First-principles data

crystal  case  theory  remark  ¹⁷O quadrupolar coupling constant C_Q [MHz]
a-In-Ga-O (cation ratio In:Ga = 2:1)  O atom (bonded to 2 In and 1 Ga; 3.21 Å from the defect) at interstitial H (charge -1; as a hydroxyl; nearest metals Ga at 2.3 Å, In at 2.4 Å, In at 2.5 Å, In at 2.7 Å and In at 2.8 Å)  LAK on r²SCAN geometries  such values missed their lab check; a learned potential made the glass; it may ionize in a larger cell; metals trap two of the electrons, and in HSE06 such forms are almost never as stable as charge +1  -3.36